Crystal  Symmetry  Functional  Absorption of a small sphere in water (400 to 700 nm) [μm²/μm³]  Absorption of a small sphere in water (700 to 1350 nm) [μm²/μm³]
ZnFeHf2  P4/mmm  r2SCAN meta-GGA  12  5.7